DFT results

compound & symmetry & case & method & remark & result \\
\hline
Pt3SeS5 & P3m1 & - & HSE06+D3(BJ) & - & calculated energy band gap 0.94 eV \\
Mg$_2$Sc$_2$MoWO$_8$ & C2/m, No. 12 & uniaxial strain ∥ [010]: -1.5% & HSE06 & not the ground state & calculated energy band gap 1.86 eV \\
β-tellurium trioxide & - & - & HSE12 & - & calculated E$_g$^dir 3.614 eV \\
SrLaAu2Sb2 & P-3m1 & - & PBEsol & - & C$_{33}$ 66.88 GPa; C$_{44}$ 29.43 GPa; isotropically averaged Drude plasma energy 2.688 eV; intraband plasma frequency ω$_p$ (E ∥ ab) 3.142 eV; ρ × λ (directional average) 31.72 10⁻¹⁶ Ω m²; ρ$_{0λ}$ within the basal plane 23.92 10⁻¹⁶ Ω m² \\
TaS (tantalum monosulfide) & R$\bar{3}$m, No. 166 & - & HSE06 & - & density of electronic states g(E) within roughly 0.2 eV on either side of the Fermi level 0.743 states/eV per atom; average v$_F$ 6.065 10⁵ m/s \\
AlB$_2$P$_2$Sb & P3m1, No. 156 & - & PBEsol & doubtful: the gap is so narrow that the bands may be inverted & hole effective mass (harmonic mean over directions) 0.286 m_e \\
SnTi$_3$CGe$_3$ & P3m1, No. 156 & - & r2SCAN & - & calculated energy band gap 0.00 eV \\
Ta5NbRu2 & I4/mmm & - & r2SCAN & - & cell volume per atom 16.8 Å^3/atom \\
ordered Mg$_{0.75}$Cd$_{0.25}$As$_2$ & C222, No. 21 & - & optB88-vdW & - & electron band mass 0.16 m_e \\
Tl$_2$SnPbS$_3$ & Cm, No. 8 & - & PBEsol & - & lowest zone-center optical phonon frequency (negative if imaginary) 33.74 cm-1 \\
Sr$_6$Ca$_2$N$_4$Se & R3m, No. 160 & - & HSE06 & - & lowest zone-center optical phonon frequency (negative if imaginary) 62.65 cm-1 \\
TiAl$_2$ & Cmmm, No. 65 & - & LDA & without LO-TO splitting & highest Γ-point phonon frequency 364 cm-1 \\
Ga$_2$Al$_4$N$_3$As$_3$ & Cm, No. 8 & uniaxial strain ∥ [100]: +0.8% & PET-MAD-S 1.6 (machine-learned potential) & - & energy relative to the unstrained structure 0.199 meV atom⁻¹; uniaxial stress σ (positive in tension) 0.439 GPa \\
CaAu$_2$SiSTe$_3$ & Cm, No. 8 & - & PET-OMat-S (machine-learned potential) & without LO-TO splitting & highest Γ-point phonon frequency 446 cm-1 \\
CoPt$_2$ & Immm, No. 71 & - & r2SCAN & - & formation energy from the elements -0.11 eV atom⁻¹ \\
TiNb3 & P4/nmm & - & LDA & - & calculated energy band gap 0.00 eV \\